Computed values

compound, system, theory, remark, "segregation energy, E(La at site) − E(La at slab centre) [eV per La]"
"free-standing ZrO2 slab (parent phase: tetragonal P42/nmc, orientation: (101), cation layers: 6)", "indexed on a 3.6 × 3.6 × 5.2 Å cell, with 2 H2O taken up on each face, doped with 2 La for Zr and 1 O vacancy per 45 Å² cell, dopants in the second cation layer", PBEsol on r2SCAN+rVV10 geometries, the same calculation in r2SCAN+rVV10 missed its lab check; includes a lasting rearrangement of the host, -0.325